Simulation summary

r2SCAN gives MgHfO3 (Pnma) a ⟨q_Bader⟩(Mg) of 1.76 e, a ⟨q_Bader⟩(Hf) of 2.71 e and a ⟨q_Bader⟩(O) of -1.49 e.

r2SCAN gives Cu4Zn5Al (C2/m) a ⟨q_Bader⟩(Cu) of -0.47 e, a ⟨q_Bader⟩(Zn) of 0.09 e and a ⟨q_Bader⟩(Al) of 1.44 e.